{"formula": "GaB4P5", "sg": "R3m", "case": "neutral B vacancy (site 3 of 4), 40-atom cell", "xc": "r2SCAN", "mean outward displacement of first-shell atoms from the defect site [Å]": 0.051, "largest displacement magnitude among host-lattice atoms [Å]": 0.073}
{"formula": "SrCaAg2", "sg": "Pmma", "xc": "PBEsol", "mean density of states in a window of roughly ±0.4 eV centred on EF [states/eV per atom]": 0.561}
{"formula": "L12 Ni3Fe", "case": "Pd replacing Fe, on 1 of 8 sublattice sites", "xc": "r2SCAN", "mean density of states in a window of roughly ±0.4 eV centred on EF [states/eV per atom]": 0.645, "spin polarization near the Fermi level [%]": -60.62, "total spin magnetic moment of the cell [μB]": 39.23, "maximum local spin moment [μB]": 3.222}
{"formula": "monoclinic BaS2(0 1 0) surface", "sg": "C2/c, No. 15", "case": "film 9.4 angstroms in thickness", "xc": "rev-vdW-DF2", "remark": "doubtful: it includes the strain energy of another functional's geometry", "surface energy γ [J/m^2]": 0.76}
{"formula": "monoclinic Sn3O4", "sg": "P21/c, No. 14", "case": "Ru replacing Sn (3-fold site), on 1 of 12 sublattice sites", "xc": "PET-OMat-S (machine-learned potential)", "remark": "doubtful: it includes the strain energy of another functional's geometry", "substitution energy E_sub [eV]": 4.27}
{"formula": "TiNiSi-type MnNiGe", "case": "neutral vacancy on the Ni sublattice, supercell of 24 atoms", "xc": "r2SCAN+rVV10", "mean density of states in a window of roughly ±0.4 eV centred on EF [states/eV per atom]": 0.460, "spin polarization near the Fermi level [%]": -13.62, "total spin magnetic moment of the cell [μB]": 26.84, "maximum local spin moment [μB]": 3.758}
{"formula": "ScPt2Zn", "sg": "P63/mmc", "case": "neutral Sc-on-Pt antisite, 32-atom cell, from the pure elements", "xc": "PBEsol", "ΔEf [eV]": 0.72}
{"formula": "orthorhombic SrO3(1 0 0) surface", "sg": "Aea2, No. 41", "case": "film 11.7 angstroms in thickness", "xc": "EV93", "ionization potential (IP) [eV]": 3.58}
{"formula": "orthorhombic SrZnGa2(0 0 1) surface", "sg": "Cmcm, No. 63", "case": "film 10.1 angstroms in thickness", "xc": "rev-vdW-DF2", "E_vac − EF [eV]": 4.14}
{"formula": "RbTaP2O8", "sg": "C2/m", "xc": "r2SCAN", "cell length a [Å]": 8.640, "lattice parameter b [Å]": 5.240, "lattice constant c [Å]": 8.419}
{"formula": "trigonal Pd2P", "sg": "P31m, No. 157", "case": "neutral vacancy on the Pd sublattice (4-fold site), supercell of 27 atoms", "xc": "HSE06", "mean density of states in a window of roughly ±0.4 eV centred on EF [states/eV per atom]": 0.408}
{"formula": "monoclinic CuZrBr6", "sg": "C2, No. 5", "xc": "rVV10", "maximum local spin moment [μB]": 0.416}
{"formula": "rhombohedral Co3Zn2Ge2", "sg": "R-3m, No. 166", "xc": "r2SCAN", "mean density of states in a window of roughly ±0.4 eV centred on EF [states/eV per atom]": 0.643}
{"formula": "monoclinic Ta2ReS5Se", "sg": "Cm, No. 8", "case": "two-dimensional structure, 1-layer slab", "xc": "r2SCAN+D3(BJ)", "mean density of states in a window of roughly ±0.2 eV centred on EF [states/eV per atom]": 0.402}
{"formula": "cubic perovskite SrFeO3", "sg": "Pm-3m, No. 221", "case": "Mg replacing Sr, on 1 of 7 sublattice sites", "xc": "r2SCAN", "cell length a [Å]": 3.820, "relative change in volume per atom [%]": -0.620}
{"formula": "cubic Co2FeSi", "sg": "Fm-3m, No. 225", "case": "Zn replacing Fe, on 1 of 8 sublattice sites", "xc": "PBEsol+SOC", "mean density of states in a window of roughly ±0.4 eV centred on EF [states/eV per atom]": 0.976, "total spin magnetic moment of the cell [μB]": 38.45, "maximum local spin moment [μB]": 2.718, "magnitude of the largest atomic orbital magnetic moment [μB]": 0.074}